- Sn6Ru4Gd (space group I-42m): r2SCAN (remark: doubtful: it includes the strain energy of another functional's geometry) enthalpy of formation -0.3 eV per atom
- MgCuAs (space group P3m1), (11-20) surface, 8.2 Å film: r2SCAN valence band maximum below the vacuum level 4.5 eV
- Cd4S3Se (space group Pmn21), (110) facet, 10.9 Å film: vdW-DF2 (remark: doubtful: it includes the strain energy of another functional's geometry) surface formation energy 0.4 J/m²
- Ni2AgIn2 (space group P-3m1), (10-10) surface, 11.2 Å film: HISS DOS near EF (about ±0.2 eV) 0.352 states/eV per atom
- V5Mo (space group C2/m), (100) surface, 11.0 Å film: PBEsol DOS near EF (about ±0.2 eV) 1.489 states/eV per atom
- Rh3GeBi2 (space group Cmc21): MACE-MPA-0 (machine-learned potential) average volume per atom 19 Å³ per atom
- AuInAs2 (space group C2/m), (010) facet, 7.4 Å film: rMS-RPBEl (remark: doubtful: it includes the strain energy of another functional's geometry) surface formation energy 0.6 J/m²
- Ir2SrO6 (space group P-31m), rhodium substituting for iridium (Rh_Ir), 1 in 6: r2SCAN (remark: doubtful) DOS near EF (about ±0.4 eV) 0.474 states/eV per atom, electron spin polarization in an energy window around EF -15.63 %, maximum spin magnetic moment on a single atom 0.937 μ_B
- Pd8Fe2Sb (space group C2/m), (100) facet, 13.3 Å film: PBEsol ⟨dNN⟩ 2.573 angstrom, slab thickness d between the centres of the outermost atoms 12.01 angstrom, min. internuclear distance 2.467 angstrom
- Pt2SnS2Se4 (space group C2/m), neutral platinum-on-selenium antisite (Pt_Se) (next to 3 Pt), 27-atom cell: sX-LDA calculated largest energy gap near the Fermi level 0.625 eV, calculated HOMO-LUMO gap 0.625 eV
- USiS (space group P4/nmm), neutral missing silicon atom (v_Si), 24-atom cell: r2SCAN DOS near EF (about ±0.4 eV) 0.873 states/eV per atom, electron spin polarization in an energy window around EF 53.60 %, net spin magnetization integrated over the cell 16.53 μ_B, maximum spin magnetic moment on a single atom 2.037 μ_B
- Bi2MnTi4 (space group I4/mcm), (100) facet, 10.4 Å film: rMS-RPBEl (remark: doubtful: it includes the strain energy of another functional's geometry) surface formation energy 1.3 J/m²
- Ti2PtCuAl2 (space group P-6m2), (11-20) surface, 4.3 Å film: r2SCAN calculated energy gap 0.0 eV
- InAlN2 (space group Pna21), (010) surface, 10.0 Å film: HSE06 valence band maximum below the vacuum level 6.2 eV
- Sn2Ca2AsP (space group P4mm), (110) facet, 8.9 Å film: PBEsol surface formation energy 0.5 J/m²
- SiSe2 (space group P21/c), W substituting for Si (site 2 of 2), 1 in 8: AK13 calculated largest energy gap near the Fermi level 1.132 eV, calculated HOMO-LUMO gap 0.629 eV [measured: undoped SiSe2 (phase not stated): band gap 2.4 eV]
- K2AlF6, (10-10) film, about 10 Å thick (on the ordered crystal's own axes), with Na for the outermost K: PBEsol ⟨dNN⟩ 1.952 angstrom, vertical height h between the lowest and highest atoms 8.082 angstrom, distance from a substituted site to the nearest host atom in the film 2.291 angstrom
- AlMoTa2N2 (space group P21/m): rMS-RPBEl DOS near EF (about ±0.4 eV) 0.370 states/eV per atom
- EuBaH2Cl2 (space group Imma): r2SCAN enthalpy of formation -1.8 eV per atom
- NiCN2 (space group Cmcm), neutral carbon-on-nickel antisite (C_Ni), 32-atom cell, from the pure elements: HSE06 (remark: doubtful: it includes the strain energy of another functional's geometry) E_f 5.1 eV
- Zn4Sc3Si2 (space group P-62m), (10-10) facet, 16.7 Å film: PET-OMat-S (machine-learned potential) surface formation energy 1.5 J/m²
- VTi3C2N2 (space group C2/m), (010) facet, 6.0 Å film: mBEEF calculated energy gap 0.0 eV
- Ga3ZnY3Ge2 (space group P-62m), (10-10) facet, 18.3 Å film: r2SCAN+SOC (remark: doubtful: it includes the strain energy of another functional's geometry) surface formation energy 1.0 J/m²
- Ga4SrO7 (space group Pmn21), neutral strontium self-interstitial (Sr_i), 48-atom cell, from the pure elements: WC (remark: doubtful: it includes the strain energy of another functional's geometry) E_f -0.7 eV
- Ca3TaN3 (space group Cmcm): BLYP (remark: doubtful: it includes the strain energy of another functional's geometry) enthalpy of formation -1.4 eV per atom
- GaP (space group R-3m): PBEsol+D3 (remark: doubtful: it includes the strain energy of another functional's geometry) enthalpy of formation -0.3 eV per atom [measured: GaP (cubic, F-43m): formation enthalpy -102 kJ/mol, or -0.529 eV/atom]
- AgIrRu6 (space group P4/mmm), palladium substituting for silver (Pd_Ag), 1 in 4: HSE06 substitutional energy -1.7 eV
- Sn3HfS2Se6 (space group Pm), tellurium substituting for sulfur (Te_S) (next to 3 Sn), 1 in 8: HSE06+D3(BJ) calculated largest energy gap near the Fermi level 0.378 eV, calculated HOMO-LUMO gap 0.378 eV
- AlZn (space group P4/nmm), neutral aluminum-on-zinc antisite (Al_Zn), 32-atom cell: HSE06 (remark: doubtful) DOS near EF (about ±0.4 eV) 0.302 states/eV per atom
- CaSr3O4 (space group Pm-3m), hydrogen substituting for oxygen (H_O) (next to 2 Ca and 4 Sr), 1 in 16: HSE06 calculated largest energy gap near the Fermi level 4.732 eV, calculated HOMO-LUMO gap 0.000 eV
- Co9WNbTa (space group C2), vanadium substituting for niobium, 1 in 4: PET-OMat-S (machine-learned potential) substitutional energy 0.1 eV
- SnNb14Ta (space group P4/mmm): PBEsol DOS near EF (about ±0.4 eV) 1.130 states/eV per atom